DFT results

We ran r2SCAN on an In atom (with a share of the trapped electrons; neighbours O at 2.11, 2.18, 2.19, 2.44 and 2.58 Å; nearest metal Ga at 2.72 Å; 1.71 Å from the defect) at an O vacancy (charge 0; the missing O was bonded to 2 In and 1 Ga; nearest metals Ga at 1.6 Å, In at 1.7 Å, In at 2.5 Å, In at 3.5 Å and In at 3.5 Å) in a-InGaZnO₄ cooled at a rate of 270 × 10¹² K/s (remark: not checked against measurements; a learned potential made the glass; with the core hole its sign may differ) and found that its initial-state In 1s core-level shift (CLS) from the mean In binding energy in the defect-free film is 0.45 eV and its initial-state ΔBE(In 1s) vs. the same atom without the defect is 0.43 eV.